First-principles data

low-density amorphous structure of InGaZnO4 at 5.24 grams per cubic centimetre, in the absence of defects; LAK ΔSCF on r2SCAN geometries (remark: such values missed their lab check; a learned potential made the glass); change in the mean binding-energy difference O 1s less In 3d (relative to crystalline In2O3, highest of 8 quenched samples) 0.32 eV; sample-to-sample variation (1σ) of the shift in the average O 1s minus In 3d binding-energy separation for 8 quenched samples 0.11 eV; change in the mean binding-energy difference O 1s less Zn 2p (relative to crystalline ZnO, mean over 8 quenched samples) -0.28 eV; change in the mean binding-energy difference O 1s less Zn 2p (relative to crystalline ZnO, lowest of 8 quenched samples) -0.39 eV; change in the mean binding-energy difference O 1s less Zn 2p (relative to crystalline ZnO, highest of 8 quenched samples) -0.07 eV; sample-to-sample variation (1σ) of the shift in the average O 1s minus Zn 2p binding-energy separation for 8 quenched samples 0.11 eV
amorphous In-Ga oxide (In:Ga = 3:1), defect-free, quenched sample 1; LAK ΔSCF on r2SCAN geometries (remark: such values missed their lab check; a learned potential made the glass); change in the mean O 1s − In 3d binding energy difference relative to crystalline In2O3 0.00 eV; offset of the mean oxygen 1s minus gallium 2p binding-energy difference from the crystalline beta-Ga2O3 value -0.46 eV
In-Zn-O in the amorphous phase (In:Zn at. ratio 1:1), in the absence of defects; LAK ΔSCF on r2SCAN geometries (remark: such values missed their lab check; a learned potential made the glass); change in the mean binding-energy difference O 1s less In 3d (relative to crystalline In2O3, mean over 4 quenched samples) -0.06 eV; change in the mean binding-energy difference O 1s less In 3d (relative to crystalline In2O3, lowest of 4 quenched samples) -0.14 eV; change in the mean binding-energy difference O 1s less In 3d (relative to crystalline In2O3, highest of 4 quenched samples) 0.00 eV; sample-to-sample variation (1σ) of the shift in the average O 1s minus In 3d binding-energy separation for 4 quenched samples 0.06 eV; change in the mean binding-energy difference O 1s less Zn 2p (relative to crystalline ZnO, mean over 4 quenched samples) -0.52 eV; change in the mean binding-energy difference O 1s less Zn 2p (relative to crystalline ZnO, lowest of 4 quenched samples) -0.58 eV
amorphous oxide with a metal composition of In:Ga:Zn = 4:1:1, quenched, defect-free, sample ID 1; LAK ΔSCF on r2SCAN geometries (remark: such values missed their lab check; a learned potential made the glass); change in the mean O 1s − In 3d binding energy difference relative to crystalline In2O3 0.00 eV; offset of the mean oxygen 1s minus gallium 2p binding-energy difference from the crystalline beta-Ga2O3 value -0.45 eV; change in the mean O 1s − Zn 2p binding energy difference relative to crystalline ZnO -0.49 eV
amorphous oxide with a metal composition of In:Ga:Zn = 5:1:3, quenched, defect-free, sample ID 1; LAK ΔSCF on r2SCAN geometries (remark: such values missed their lab check; a learned potential made the glass); change in the mean O 1s − In 3d binding energy difference relative to crystalline In2O3 -0.05 eV; offset of the mean oxygen 1s minus gallium 2p binding-energy difference from the crystalline beta-Ga2O3 value -0.57 eV; change in the mean O 1s − Zn 2p binding energy difference relative to crystalline ZnO -0.52 eV